Simulation summary

At the rev-vdW-DF2 level, CNC(CH2)NC on CN-precovered Ru(0001) (3.9 CN/nm²) (slab area 1.02 × 10⁻¹⁴ cm² per cell) (remark: the layer rearranges into a higher form than its reference, and a lower one may exist) shows a Bader net charge Q_ads of -1.13 e, an adsorption-induced work function shift Δφ of 0.03 eV and a highest-frequency harmonic mode of the adsorbate of 3113 cm-1.

According to rev-vdW-DF2, Mo(CH2CHCH2)Cp(CO) adsorbed on Mo(111) has a Bader net charge Q_ads of -1.91 e, a work function shift on adsorption at 1 adsorbate per 1.55 nm² of -0.43 eV and a highest-frequency harmonic mode of the adsorbate of 3170 cm-1.

According to r2SCAN+rVV10, adsorbed HCOOH on the distorted bare c-TaN(100) surface (not dissociated, surface concentration 0.65E14 cm-2) (remark: the thin slab distorts; the surface is metastable, as it has a lower form; at best metastable, as a reacted form is lower in r2SCAN+rVV10) has a sum of the net atomic Bader charges over the adsorbate of -0.38 e and a ΔWF on adsorption of 0.00 eV.

According to r2SCAN+rVV10, B2H6 adsorbed on low-cristobalite SiO2(101) with a surface Si–CH3 density of 4.9 nm⁻² (not dissociated, surface concentration 0.61E14 cm-2) has a sum of the net atomic Bader charges over the adsorbate of 0.00 e and an adsorption-induced vacuum level shift of -0.01 eV.